- W-terminated WC-type WC(0001) / fcc Ir(111) junction, bottom layer named first, 12:13 surface-cell coincidence, residual strain ≤ 1.5%, close-packed rows at 16° to those of the preceding crystal: r2SCAN meta-GGA (remark: this method missed its lab check; an idealized interface) work of adhesion of Ir on WC 5.84 J/m^2
- isolated neutral Fe–Hg diatomic system, lowest state found, referenced to the free atoms: scalar-relativistic PBE0 (remark: not checked against measurements) V(r = 0.35 Å) 7468.1 eV, V(r = 0.4 Å) 5073.7 eV, V(r = 0.45 Å) 3572.3 eV, V(r = 0.5 Å) 2583.1 eV, V(r = 0.6 Å) 1392.0 eV, V(r = 0.7 Å) 769.3 eV
- gas-phase reaction SeMe(SH) → SeMe + SH: r²SCAN-D4//PBE0-D3(BJ) (remark: not checked against measurements) bond dissociation enthalpy, ΔH_298 235.8 kJ/mol
- product adduct in the gas-phase ligand-exchange reaction of MoOCl$_{3}$ with AlH(CH$_{3}$)$_{2}$ to give MoH(O)Cl$_{2}$ and Al(CH$_{3}$)$_{2}$Cl, doublet spin state: ωB97X-D3(BJ) S$_{rel}$ (298 K, 1 bar, separated reactants as zero) -188.7 J/(mol K), r_Cl–Al (extra reactant–reactant bond) 2.31 Å, Mayer bond order for the additional inter-reactant Cl-Al bond 0.55, Hirshfeld charge of the first reactant fragment 0.01 e, net spin population on the first reactant fragment 0.98